Simulation summary

crystal	space group	functional	color coordinate L*	CIELAB a*	CIELAB b*	CIELAB chroma C*
Mg4RhCu	I422	r2SCAN	84	1	2	2